Simulation summary

formula & symmetry & system & functional & remark & result \\
\hline
tetragonal SrCa$_{2}$ZnN & P4/mmm, tetragonal & neutral missing Zn atom, 30-atom cell & HISS & - & N(E) within ~0.4 eV of E$_{F}$ 0.519 states/eV per atom \\
rhombohedral Mg$_{2}$ScNbO$_{6}$ & R3, rhombohedral & Ru replacing Nb, 1 in 4 & DFT-HSE06 & doubtful: it includes the strain energy of another functional's geometry & substitution energy 6.76 eV \\
tetragonal CoPdSi & P4/nmm, tetragonal & Al replacing Si, 1 in 8 & DFT (LDA) & doubtful: it includes the strain energy of another functional's geometry & substitution energy 0.96 eV \\
triclinic Be$_{2}$H$_{3}$BO$_{5}$ & P1, triclinic & 2D form, 1 layer & rVV10 & - & cleavage energy E$_{cl}$ 2.01 J m-2 \\